Computed values

Within HISS, complex of one oxygen vacancy and 2 hydrogen atoms near the a-SiO2/a-InGaZnO4 interface (1.6 Å into the amorphous SiO2 from interface 1) (remark: one site in one model; includes a wider rearrangement of the stack; not checked against measurements) is found to have an EB (positive = exothermic binding) from 2 atomic H, same charge 0 on both sides of the reaction of 5.21 eV.